First-principles data

| Compound | Case | Theory | Remark | Result |
|---|---|---|---|---|
| elementary step Co(CO)₄* → Co(CO)₃* + CO* over the Co/Si termination of CoSi(100) after deposition of 20.5 Co atoms per nm² | 1.17 nm² surface supercell | optB88-vdW//rev-vdW-DF2 | the same calculation in rev-vdW-DF2 missed its lab check on clean surfaces' barriers | energy of the transition state relative to the gas-phase reactant -4.27 eV |
| the reaction SiH3CH3* → CH3* + SiH3* on Si-terminated tetragonal MoSi2(112) precovered with 4.0 PF3 per nm² | 1.24 nm² cell | r2SCAN+rVV10//rev-vdW-DF2 | the same calculation in rev-vdW-DF2 missed its lab check on clean surfaces' barriers; the layer has a lower arrangement that the search missed; counts from the reactant's rearranged layer; the top may be too high, as its layer is in a higher form than the reactant's; the search may have missed a lower arrangement of the layer; only an estimate, as no saddle converged | energy of the transition state relative to the gas-phase reactant 1.82 eV |
| reaction MoCp2Cl2* → MoCp2Cl* + Cl* on Mo(110) precovered with 5.7 CH3 per nm² | 1.75 nm² surface supercell | rev-vdW-DF2 | this method missed its lab check on clean surfaces' barriers; any barrier to entering the layer is left out | energy of the transition state relative to the gas-phase reactant -0.56 eV |
| reaction Rh(hfac)(CO)2* → Rh(CO)2* + hfac* on Rh(111) precovered with 15.9 Zn per nm² | 1.57 nm² cell, hfac: hexafluoroacetylacetonate | RPBE//rev-vdW-DF2 | - | energy of the transition state relative to the gas-phase reactant 1.83 eV; energy of the transition state less that on the clean surface, both relative to the gas 1.35 eV |
| reaction Ir(cod)(Cp)* → Ir(cyclo[CCHCHCHCH])(cod)* + H* on Ir(211) precovered with 7.7 O per nm² | 1.82 nm² cell, cod: 1,5-cyclooctadiene | rev-vdW-DF2 | this method missed its lab check on clean surfaces' barriers; the barrier may be too low, as DFT didn't follow the whole path; any barrier to entering the layer is left out | energy of the transition state relative to the gas-phase reactant -1.39 eV |
| the reaction CH3CH2I* → CH3CHI* + H* on Ru(0001) precovered with 5.9 CH3 per nm² | 1.02 nm² cell | optB88-vdW//rev-vdW-DF2 | the same calculation in rev-vdW-DF2 missed its lab check on clean surfaces' barriers; the barrier may be too high, as the path starts above the reactants' lowest state; any barrier to entering the layer is left out | energy of the transition state relative to the gas-phase reactant 0.01 eV |
| reaction Sc(MeCp)3* → Sc(cyclo[C(CH2)CHCHCHCH])(MeCp)2* + H* on Al/Sc-terminated Al3Sc(111) precovered with 10.3 Sc per nm² | 2.03 nm² surface supercell | optB88-vdW//rev-vdW-DF2 | the same calculation in rev-vdW-DF2 missed its lab check on clean surfaces' barriers; the surface itself rearranges; only an estimate, as no saddle converged; a reactant or product has no intact minimum | energy of the transition state relative to the gas-phase reactant -3.63 eV |
| reaction Al(hfac)Cl2* → AlCl2* + hfac* on Al/Cu-terminated θ-CuAl2(101) | hfac: hexafluoroacetylacetonate | optB88-vdW//rev-vdW-DF2 | the same calculation in rev-vdW-DF2 missed its lab check; DFT didn't follow the whole path | energy of the transition state relative to the gas-phase reactant -0.89 eV |